{"formula": "BaO4SrTl4", "sg": "P2/m", "xc": "r²SCAN+D3(BJ)", "mass per unit volume [g/cm3]": 8.536, "average nearest-neighbor distance ⟨d_NN⟩ [angstrom]": 2.576, "length of lattice vector a [angstrom]": 6.408, "unit-cell edge length b [angstrom]": 3.673, "c-axis length [angstrom]": 9.388, "conventional-cell β [°]": 103.1}
{"formula": "Hf2S3SeTe4Zr2", "sg": "Cm", "xc": "r²SCAN+D3(BJ)", "mass per unit volume [g/cm3]": 6.331, "average nearest-neighbor distance ⟨d_NN⟩ [angstrom]": 2.729, "length of lattice vector a [angstrom]": 26.37, "unit-cell edge length b [angstrom]": 3.813, "c-axis length [angstrom]": 6.600, "conventional-cell β [°]": 104.5}
{"formula": "GeSe12Sn5", "sg": "C2", "xc": "DFT-PBEsol", "mass per unit volume [g/cm3]": 4.508, "average nearest-neighbor distance ⟨d_NN⟩ [angstrom]": 2.497, "length of lattice vector a [angstrom]": 13.28, "unit-cell edge length b [angstrom]": 7.317, "c-axis length [angstrom]": 13.90, "conventional-cell β [°]": 118.3}
{"formula": "BrClI10Mn4", "sg": "Imm2", "xc": "r²SCAN+rVV10", "mass per unit volume [g/cm3]": 4.984, "average nearest-neighbor distance ⟨d_NN⟩ [angstrom]": 2.667, "length of lattice vector a [angstrom]": 11.98, "unit-cell edge length b [angstrom]": 13.18, "c-axis length [angstrom]": 6.768, "mean interatomic distance between chlorine and its 2 nearest neighbouring atoms [angstrom]": 2.418}
{"formula": "Al3InPSb3", "sg": "Pm", "xc": "DFT-r2SCAN", "mass per unit volume [g/cm3]": 4.323, "average nearest-neighbor distance ⟨d_NN⟩ [angstrom]": 2.572, "length of lattice vector a [angstrom]": 7.478, "unit-cell edge length b [angstrom]": 4.315, "c-axis length [angstrom]": 14.31, "conventional-cell β [°]": 99.98}
{"formula": "Cl6Cs2KMo", "sg": "Fm-3m", "xc": "DFT-HSE06", "mass per unit volume [g/cm3]": 3.135, "average nearest-neighbor distance ⟨d_NN⟩ [angstrom]": 2.789, "length of lattice vector a [angstrom]": 10.91, "average nearest-neighbor distance for chlorine atoms [angstrom]": 2.449}
{"formula": "Li4O5SSn2", "sg": "Cm", "xc": "DFT-PBEsol", "mass per unit volume [g/cm3]": 3.930, "average nearest-neighbor distance ⟨d_NN⟩ [angstrom]": 1.988, "length of lattice vector a [angstrom]": 5.754, "unit-cell edge length b [angstrom]": 10.35, "c-axis length [angstrom]": 5.355, "conventional-cell β [°]": 90.37}
{"formula": "CdLa3Li2Pd3", "sg": "Amm2", "xc": "DFT-PBEsol", "mass per unit volume [g/cm3]": 7.195, "average nearest-neighbor distance ⟨d_NN⟩ [angstrom]": 2.853, "length of lattice vector a [angstrom]": 4.174, "unit-cell edge length b [angstrom]": 12.81, "c-axis length [angstrom]": 7.444, "mean interatomic distance between lithium and its 6 nearest neighbouring atoms [angstrom]": 2.848}